Computed values

| crystal | symmetry | system | method | result |
|---|---|---|---|---|
| CaCd3 | Pm-3m | on the lattice of CaIn3 | r2SCAN | average DOS within approximately ±0.2 eV of the Fermi level 0.552 states/eV per atom; mean Fermi velocity ⟨v_F⟩ 8.521 10⁵ m/s; free-carrier plasma energy averaged over all directions 7.472 eV; direction-averaged resistivity scaling figure of merit (ρ_0λ) 9.241 10⁻¹⁶ Ω m² |
| Y3Au2In | P4/mmm | +2% biaxial strain in the (100) plane | r2SCAN+SOC | average DOS within approximately ±0.2 eV of the Fermi level 0.583 states/eV per atom; E_strain 6.426 meV/atom; mean in-plane stress σ_∥ (positive = tensile) 2.127 GPa |